Simulation summary

| crystal | case | theory | remark | result |
|---|---|---|---|---|
| antipolar orthorhombic (Pbca) ZrO2 with Be on 6.25% of the cation sites and compensating vacancies on 3.12% of the O sites | stress-free, one quasi-random Zr30Be2O62 cell | PBEsol | not checked against measurements | shortest axis of the pseudocubic unit cell 5.040 Å; intermediate pseudocubic lattice parameter 5.091 Å; longest pseudocubic axis 5.216 Å |
| adsorbed H<sub>2</sub>O<sub>2</sub> on the Si<sub>0.5</sub>Ge<sub>0.5</sub>(100)-2×1 surface with singly Cl-terminated dimers (one Cl per dimer atom) | coverage 0.82 per nm², reacted: split into 2 × OH (on Si), 1 O-O bond opened | HSE06-D3//r2SCAN+rVV10 | not checked against measurements; one random arrangement of the alloy; other products may be lower | ΔE<sub>ads</sub>, reactive, from the gas phase (exothermic < 0) -4.15 eV |
| Ge–Ge scission by HF in aqueous media (germanium modeled as the GeH<sub>2</sub>F–GeH<sub>3</sub> cluster) | microsolvated by 3 extra waters, 1 mol/L etchant, associative route | PBE0-D3(BJ)/SMD//B3LYP-D4 | this method missed its lab check; the change with temperature is unreliable; ωB97M-V's barriers for Ge and SiGe are far above those from measured etch rates | log10 of the Eyring rate constant per bond (s⁻¹) at 80 °C and 1 M etchant -8.9 |
| Sr in place of Hf paired with a vacancy of O at the 180° domain wall on (100) in polar orthorhombic (Pca21) HfO2 | with the tetragonal pattern reversed and the polar layers in register, charge 0, defect at (0, 0, 0) and (0.25, -0.25, 0.25) of the non-polar parent's cell, 3-fold O site, one defect per 51 Å² of wall, wall moving with oxygen crossing the cation plane | LDA on r2SCAN+rVV10 geometries | not checked against measurements | activation energy for motion of an equal area of pristine domain wall 0.124 eV |